DFT results

[r2SCAN with hybrid band edges] a-Sc0.9Al0.1O1.5/Ge (remark: a learned potential made the glass; this method failed its lab check): electron barrier height = 2.699 eV, hole barrier height = 2.643 eV
[r2SCAN+rVV10 with HSE06 band edges] hexagonal Nb2GaC(0001) on a cubic Ge(111) substrate (remark: this method failed a lab check: a barrier's change between two metals on one substrate): electron Schottky barrier = 0.51 eV, hole Schottky barrier = 0.16 eV
[r2SCAN+rVV10 with HSE06 band edges] hexagonal TaB2(0001) on a HfO2(010) [Pbca] substrate (remark: this method failed a lab check: a barrier's change between two metals on one substrate): electron Schottky barrier = 1.32 eV, hole Schottky barrier = 4.69 eV
[r2SCAN with HSE06 band edges] ScCu2Ga on AlN(0001) (remark: this method failed its lab check): electron Schottky barrier = 2.67 eV, hole Schottky barrier = 2.94 eV